Crystal & Space group & System & Method & Remark & Result \\
\hline
Cd7HgS7Se & R3m & - & r²SCAN & - & a 4.182 Å; c-axis length 82.02 Å \\
BeCd3Te4 & P-43m & - & r²SCAN & - & a 6.329 Å \\
Hf5TiC2N4 & P-3m1 & - & r²SCAN & - & a 3.200 Å; c-axis length 15.63 Å \\
Y3Pd12In & P4/mmm & - & r²SCAN & - & a 4.085 Å; c-axis length 16.19 Å \\
monoclinic CdMg2Se3 & #9 & I_Se (site 2 of 3), 1/18 substitution & r²SCAN & - & a 7.425 Å; unit-cell edge length b 12.84 Å; c-axis length 7.450 Å; average of the 4 shortest interatomic distances from the doping site 2.986 Å; volumetric strain based on volume per atom 2.842 % \\
orthorhombic GaIn3As4 & #38 & - & GGA-PBEsol & - & a 4.235 Å; unit-cell edge length b 10.46 Å; c-axis length 10.22 Å; density 5.240 g/cc; mean nearest-neighbour (NN) spacing 2.551 Å; average nearest-neighbor distance around As (CN = 4) 2.598 Å \\
monoclinic AlIn3As2Sb2 & #5 & Si_Al, 1/5 substitution & r²SCAN & - & a 8.821 Å; unit-cell edge length b 12.43 Å; c-axis length 6.241 Å; average of the 4 shortest interatomic distances from the doping site 2.518 Å; volumetric strain based on volume per atom 0.368 % \\
Ag2HgSiS3Se & Cm & In substituting for Si, 1 in 4 & r²SCAN & - & a 8.132 Å; unit-cell edge length b 7.912 Å; c-axis length 7.134 Å; average of the 4 shortest interatomic distances from the doping site 2.493 Å; volumetric strain based on volume per atom 2.271 % \\
isoferroplatinum (Pt3Fe) & - & Si_Fe, 1/8 substitution & GGA-PBEsol & not the ground state & a 3.857 Å; average of the 12 shortest interatomic distances from the doping site 2.728 Å; volumetric strain based on volume per atom 0.078 % \\
orthorhombic NaKC2 & #62 & Sr_K, 1/8 substitution & r²SCAN & - & a 7.271 Å; unit-cell edge length b 5.433 Å; c-axis length 7.629 Å; average of the 12 shortest interatomic distances from the doping site 3.148 Å; volumetric strain based on volume per atom -1.454 % \\
trigonal Al5InP4Sb2 & #156 & Se_Sb (next to 1 Al and 3 In), 1/6 substitution & r²SCAN & - & a 4.029 Å; c-axis length 20.20 Å; average of the 4 shortest interatomic distances from the doping site 2.636 Å; volumetric strain based on volume per atom -1.460 % \\
orthorhombic NiNbTi & #46 & - & r²SCAN & - & a 4.857 Å; unit-cell edge length b 6.094 Å; c-axis length 6.101 Å; density 7.336 g/cc; mean nearest-neighbour (NN) spacing 2.537 Å; smallest interatomic separation 2.429 Å \\
Ni2PdFe2Mn & - & (110) film, ≈7-Å-thick layer & GGA-PBEsol & - & a 3.686 Å; unit-cell edge length b 10.53 Å; mean nearest-neighbour (NN) spacing 2.441 Å; out-of-plane distance between the outermost atoms 6.138 Å \\
monoclinic Al6AsP5 & #8 & S_P (site 2 of 3), 1/15 substitution & r²SCAN & - & a 6.716 Å; unit-cell edge length b 11.69 Å; c-axis length 6.714 Å; average of the 4 shortest interatomic distances from the doping site 2.437 Å; volumetric strain based on volume per atom -0.542 % \\
trigonal SnPd3Mg2 & #164 & - & r²SCAN & - & a 4.529 Å; c-axis length 5.531 Å; density 8.225 g/cc; mean nearest-neighbour (NN) spacing 2.741 Å; smallest interatomic separation 2.729 Å \\
A15 V3Ge & Pm-3n & Mn substituting for V, 1 in 24 & r²SCAN & - & a 4.722 Å; average of the 14 shortest interatomic distances from the doping site 2.728 Å; volumetric strain based on volume per atom -0.892 % \\
In7NP6 & Cm & Ge substituting for In (site 3 of 7), 1 in 21 & r²SCAN & - & a 7.074 Å; unit-cell edge length b 4.083 Å; c-axis length 23.50 Å; average of the 4 shortest interatomic distances from the doping site 2.370 Å; volumetric strain based on volume per atom -0.542 % \\
In4Al2P3As3 & P3m1 & - & r²SCAN & - & a 4.146 Å; c-axis length 20.32 Å \\
tetragonal FeMoBaP2 & #119 & - & GGA-PBEsol & - & a 3.878 Å; c-axis length 12.86 Å; density 6.029 g/cc; mean nearest-neighbour (NN) spacing 2.548 Å; smallest interatomic separation 2.353 Å \\
TiTaIn2 & P4/mmm & - & r²SCAN & - & a 2.942 Å; c-axis length 8.851 Å; density 9.939 g/cc; mean nearest-neighbour (NN) spacing 2.942 Å; smallest interatomic separation 2.942 Å \\
monoclinic Zn6Sr5 & #12 & Mg_Zn (site 3 of 3), 1/18 substitution & r²SCAN & - & a 4.582 Å; unit-cell edge length b 31.84 Å; c-axis length 4.547 Å; average of the 3 shortest interatomic distances from the doping site 2.751 Å; volumetric strain based on volume per atom 1.420 % \\
tetragonal AgPd9Mn2 & #123 & - & r²SCAN & - & a 3.927 Å; c-axis length 11.72 Å \\
monoclinic Bi2Y6Sb3Te & #12 & - & r²SCAN & - & a 19.24 Å; unit-cell edge length b 4.414 Å; c-axis length 8.828 Å \\
Mn5Si3 & P63/mcm & Ga substituting for Si, 1 in 12 & r²SCAN & - & a 6.982 Å; c-axis length 4.840 Å; average of the 11 shortest interatomic distances from the doping site 2.588 Å; volumetric strain based on volume per atom 16.96 % \\
rhombohedral Al2Ti3Hf2C3 & #160 & B_C (next to 6 Hf), 1/12 substitution & r²SCAN & - & a 3.170 Å; c-axis length 49.57 Å; average of the 6 shortest interatomic distances from the doping site 2.279 Å; volumetric strain based on volume per atom 0.722 % \\
orthorhombic PtBa2Si & #38 & - & r²SCAN & - & a 4.512 Å; unit-cell edge length b 5.130 Å; c-axis length 10.85 Å; density 6.583 g/cc; mean nearest-neighbour (NN) spacing 2.839 Å; smallest interatomic separation 2.400 Å \\
trigonal Al3NiRhIr & #156 & Zn_Al (next to 3 Ir, 2 Ni and 3 Rh), 1/18 substitution & r²SCAN & - & a 4.179 Å; c-axis length 5.126 Å; average of the 8 shortest interatomic distances from the doping site 2.586 Å; volumetric strain based on volume per atom -0.039 % \\
tetragonal Pd9Mg2Ca & #123 & Ni_Pd (site 3 of 4), 1/18 substitution & r²SCAN & - & a 4.018 Å; c-axis length 11.68 Å; average of the 12 shortest interatomic distances from the doping site 2.730 Å; volumetric strain based on volume per atom -0.943 % \\
tetragonal TaZr5Ge4 & #83 & Sb_Ge, 1/12 substitution & r²SCAN & - & a 7.117 Å; c-axis length 3.790 Å; average of the 9 shortest interatomic distances from the doping site 2.868 Å; volumetric strain based on volume per atom 1.415 % \\
VBr2I & Cmcm & - & r2SCAN+D3(BJ) & - & a 11.26 Å; unit-cell edge length b 6.980 Å; c-axis length 6.255 Å \\
tetragonal Al3Au4La2Si & #115 & Zn_Au (site 1 of 3), 1/16 substitution & r²SCAN & - & a 4.423 Å; c-axis length 10.43 Å; average of the 4 shortest interatomic distances from the doping site 2.618 Å; volumetric strain based on volume per atom -0.295 % \\
hexagonal Co6BGe2 & #189 & Ga_Ge, 1/6 substitution & r²SCAN & - & a 6.324 Å; c-axis length 2.775 Å; average of the 11 shortest interatomic distances from the doping site 2.499 Å; volumetric strain based on volume per atom 0.378 % \\